First-principles data

Compound; Space group; Functional; Net magnetic moment [μB/atom]
YMnTe3; No. 11; r2SCAN+rVV10; 0.80
Na2MnP2O7 (sodium manganese pyrophosphate); No. 2; r2SCAN+U; 0.00
Fe3Ni3Pt2; No. 47; r2SCAN meta-GGA; 1.57
natrochalcite-type NaNi2H3S2O10; -; r2SCAN+U; 0.22
La4RuSi; No. 15; r2SCAN meta-GGA; 0.08
FePa2GeO8; Cmmm; r2SCAN+U; 0.00
Y2Co5Ga2; No. 166; r2SCAN meta-GGA; 0.29
C6H16Cl4CoN2; No. 15; r2SCAN+rVV10; 0.10
SrCo2Al5; Immm; r2SCAN meta-GGA; 0.00
Ag2Cu2F7; No. 227; r2SCAN meta-GGA; 0.27
TlCoScCl6; C2; r2SCAN+U+rVV10; 0.00
SrAmO4; Pbcm; r2SCAN meta-GGA; 0.50
Ba2CeScO6; I4/m; r2SCAN meta-GGA; 0.10
MnPa2Se6; No. 14; r2SCAN meta-GGA; 0.56
Zr2CoPt; No. 38; r2SCAN meta-GGA; 0.00
NiAgAu; No. 129; r2SCAN meta-GGA; 0.22